Computed values

| crystal | symmetry | system | functional | remark | result |
|---|---|---|---|---|---|
| tetragonal Zn2Rh4TiMg | P4/mmm | cadmium-for-zinc substitution (site 1 of 2), on 1 of 8 sublattice sites | PBEsol | - | N(E) within ~0.4 eV of E_F 0.442 states/eV per atom |
| tetragonal BiAu4Sr4Sb | P4/m | - | r2SCAN+SOC | - | E_f -0.82 eV atom⁻¹ |
| rhombohedral Rb3PoH | R-3m | neutral oxygen interstitial, 35-atom host supercell, chemical potentials taken from the elemental phases | HSE06 | doubtful: it includes the strain energy of another functional's geometry | E_form 0.27 eV |
| rhombohedral BiKSeTe (11-20) surface | R3m | d_slab = 10.9 Å | GAM | - | ionization potential (IP) 4.30 eV |
| cubic AgPtMo6 | Pm-3 | - | LDA | - | N(E) within ~0.4 eV of E_F 0.932 states/eV per atom |
| tetradymite-type Sb2SeTe2 | R-3m | S substituting for Se, 1 in 13 | r2SCAN+D3(BJ) | - | substitution energy E_sub -0.04 eV |
| monoclinic Sn3TaS8 | C2/m | - | optPBE-vdW | - | E_f -0.65 eV atom⁻¹ |
| orthorhombic TiWHf2O8 (010) surface | Imm2 | d_slab = 10.1 Å | LDA | doubtful | work function 4.15 eV |
| orthorhombic Pd2PtLa2 | Immm | - | HSE12s+SOC | - | calculated bandgap 0.00 eV |
| tetragonal Al2InAg3Se6 | I-4 | - | PBEsol | - | E_f -0.50 eV atom⁻¹ |
| MgSc2Al9 | P4/mmm | neutral Sc-on-Mg antisite, 48-atom cell | HSE06 | - | N(E) within ~0.4 eV of E_F 0.305 states/eV per atom |
| tetragonal YLaPo2 | P4/mmm | - | PET-MAD-S 1.6 (machine-learned potential) | doubtful: the cell and its end members may not have kept one structure | mixing energy relative to LaPo and YPo in the Fm-3m structure 11.86 meV per atom |
| hexagonal IrSc6As2 (10-10) surface | P-62m | d_slab = 12.6 Å | LDA | - | N(E) within ~0.2 eV of E_F 1.180 states/eV per atom |
| orthorhombic AuPd4W | Pmmm | nickel-for-palladium substitution (next to 4 Au, 7 Pd and 1 W), on 1 of 24 sublattice sites | r2SCAN | - | substitution energy E_sub 0.53 eV |
| tetragonal Zn2HgSSe2 (100) surface | I-4m2 | d_slab = 6.0 Å | N12-SX | - | calculated bandgap 2.06 eV |
| monoclinic Al6Ag6Ca | C2/m | cadmium-for-silver substitution (site 3 of 3), on 1 of 12 sublattice sites | r2SCAN+D3(BJ)-ATM | - | N(E) within ~0.4 eV of E_F 0.270 states/eV per atom |